Simulation summary

rev-vdW-DF2 run on GeSb2SeTe3 [R3m, #160], freestanding sheet, 1 layer (remark: doubtful) finished: CBM depth below vacuum = 5.11 eV
SevenNet-0 (machine-learned potential) run on CrPAs [C2/m, #12] (remark: doubtful: it relaxed to a cell whose proportions differ from the given one's by over 8%) finished: atomic volume = 14.3 Å³/atom
DFT (LDA) run on Li2NbBiO6 [R3, #146], Bi-site Zr (Zr_Bi), 1 in 4 finished: largest local magnetic moment (spin contribution) = 0.107 μB
HSE06@PBE run on Ga3PAs2 [Imm2], (010) surface, 5.9 Å film finished: theoretical energy gap = 0.90 eV